[r2SCAN meta-GGA] a-InGaZnO4 (cooling rate 3 K/ps), O atom (bonded to 1 Ga and 2 Zn; 3.63 Å from the defect) at an O vacancy holding two H (charge +2; as one H on metal and a hydroxyl; the missing O was bonded to 3 In and 1 Zn; nearest metals In at 2.1 Å, In at 2.1 Å, In at 2.6 Å, Zn at 2.7 Å and Ga at 3.2 Å) (remark: such values missed their lab check; a learned potential made the glass): ¹⁷O quadrupole coupling constant (C_Q) = 5.02 MHz, asymmetry parameter η of the electric field gradient tensor = 0.47